Si(111), with one OH on each top Si atom, ordered monolayer of the aminosilane C10H17NSi (O-H* + R-SiMe2(NMe2) → O-SiMe2R* + HNMe2, R = phenyl), areal density 2.23 nm⁻², 2-molecule supercell by BEEF-vdW on rev-vdW-DF2 geometries (remark: this kind of calculation missed its lab check; such changes were mostly too negative) => work function shift ΔΦ on coating (vacuum-level step, excluding band bending) -0.36 eV
pristine Cu(110), ordered monolayer of the carboxylic acid C9H18O2 (R-COOH → RCOO* + ½ H2, R = octyl), areal density 4.46 nm⁻², 2-molecule supercell by optB88-vdW on rev-vdW-DF2 geometries (remark: this kind of calculation missed its lab check; such changes were mostly too negative; noisy by about 0.05 eV; a thicker slab binds a little more weakly) => ΔΦ -0.30 eV
hydroxylated α-Al2O3(0001), with 15.3 bridging OH per nm², ordered monolayer of the silanetriol C6H7F9O3Si (O-H* + R-Si(OH)3 → O-Si(OH)2R* + H2O, R = 1H,1H,2H,2H-perfluorohexyl), 3.41 molecules per nm², 2 per cell by BEEF-vdW on rev-vdW-DF2 geometries (remark: this kind of calculation missed its lab check; such changes were mostly too negative; the silanes aren't cross-linked) => work function shift ΔΦ on coating (vacuum-level step, excluding band bending) 1.34 eV
bare Pd(111), ordered monolayer of the thiol C10H5F17S (R-SH → RS* + ½ H2, R = 1H,1H,2H,2H-perfluorodecyl), 3.81 molecules per nm², 1 per cell by optB88-vdW on rev-vdW-DF2 geometries (remark: this kind of calculation missed its lab check; r2SCAN+rVV10's magnetism here may be an artefact; such changes were mostly too negative; noisy by about 0.05 eV) => ΔΦ 0.15 eV